Calculated properties

DFT (PBE) predicts that WGe₂ (tungsten digermanide) (space group I4/mmm, No. 139) (remark: doubtful: it includes the strain energy of another functional's geometry) has a formation energy of 0.1 eV per atom.